Crystal; System; Theory; Remark; Isotropic ¹H HFCC [MHz]; Smallest-magnitude eigenvalue of the ¹H hyperfine matrix [MHz]; ¹H hyperfine coupling tensor principal component (intermediate in magnitude) [MHz]; Largest-magnitude eigenvalue of the ¹H hyperfine matrix [MHz]
amorphous InGaZnO4 (a-InGaZnO4); "H atom (neighbours Zn at 1.74 Å (which has 4 O), In at 2.12 Å (4 O); nearest O at 2.25 and 2.40 Å; H at 2.13 Å) with the most spin in its sphere at an O vacancy holding two H (charge +1; as two H on metals; the missing O was bonded to 2 In, 1 Ga and 1 Zn; nearest metals In at 2.1 Å, Zn at 2.2 Å, Ga at 2.3 Å, In at 2.7 Å and Zn at 3.1 Å)"; HSE06 on r2SCAN geometries; "a learned potential made the glass; the structure isn't a minimum in HSE06; this form is never the stable one in HSE06"; 949; 945; 947; 953